Calculated properties

We ran HSE06 with spin–orbit coupling on electrons in BeSe (space group P42/mnm) and found that its Seebeck coefficient at 900 K and a carrier concentration of 1e+18 cm⁻³ is -595 μV K⁻¹, its Seebeck coefficient at 900 K and a carrier concentration of 1e+19 cm⁻³ is -397 μV K⁻¹, its Seebeck coefficient at 900 K and a carrier concentration of 1e+20 cm⁻³ is -209 μV K⁻¹ and its Seebeck coefficient at 900 K and a carrier concentration of 1e+21 cm⁻³ is -92 μV K⁻¹.

We ran DFT-HSE06 on O 1s core electrons in hexagonal Al₁₂SrO₁₉ (space group P6₃/mmc, #194) and found that its binding energy below the valence band edge is 527.76 eV.